Simulation summary

When the gas-phase dissociative electron attachment e⁻ + HfF2(NMe2)2 → HfF(NMe2)2 + F⁻ is calculated with PBE0-D3(BJ)//ωB97X-D3(BJ) (remark: not checked against measurements), the thermochemical reaction threshold ΔE(0 K) is 3.56 eV.
We ran PBE0-D3(BJ)//ωB97X-D3(BJ) on the gas-phase dissociative ionization e⁻ + BMe2(NH2) → BMe(NH2) + CH3⁺ + 2 e⁻ (remark: not checked against measurements) and found that its thermochemical reaction threshold ΔE(0 K) is 14.29 eV.
When gas-phase F⁺ formation via e⁻ + SF → S + F⁺ + 2e⁻ is calculated with r2SCAN-D4//ωB97X-D3(BJ) (remark: not checked against measurements), the thermochemical reaction threshold ΔE(0 K) is 21.24 eV.
When the fragmentation of gaseous W(CF3)F5 into WF5 and CF3⁻ upon electron capture is calculated with PBE0-D3(BJ)//ωB97X-D3(BJ) (remark: not checked against measurements), the thermochemical reaction threshold ΔE(0 K) is 0.18 eV.